We ran PBE0-D3(BJ) on gaseous Pt(dmamp)2 (dmamp: 1-dimethylamino-2-methyl-2-propoxo) and found that its interatomic distance between the central platinum atom and the oxygen atom of the ligand is 2.000 Å, its interatomic distance between the central platinum atom and the nitrogen atom of the ligand is 2.045 Å, its IAO charge on the central Pt is 0.68 e and its net Bader charge on the Pt center is 0.78 e.